Simulation summary

Q: What does RPBE//rev-vdW-DF2 give for the reaction Mo(N(CH3)2)2(NH3)* → Mo(N(CH3)2)2(NH2)* + H* on Mo/N-terminated β-Mo2N(001) (remark: the barrier may be too low, as DFT didn't follow the whole path)?
A: The activation barrier from the adsorbed reactant is 0.86 eV.

Task: estimate the rev-vdW-DF2 result for splitting of CH2C(O)CHCCHC* into co-products CCHCCHCO* and CH2* on the (111) face of iridium (remark: this method missed its lab check).
Answer: activation barrier from the adsorbed reactant 1.19 eV

Q: What does rev-vdW-DF2 give for the surface reaction CH3CH(a) → CH2CH(a) + H(a) on the Si termination of hexagonal MoSi2(10-11) (remark: this method missed its lab check)?
A: The activation barrier from the adsorbed reactant is 0.87 eV.

Task: estimate the r2SCAN+rVV10//rev-vdW-DF2 result for the reaction SiC* → C* + Si* on Ru(0001) (remark: the same calculation in rev-vdW-DF2 missed its lab check).
Answer: activation barrier from the adsorbed reactant 0.37 eV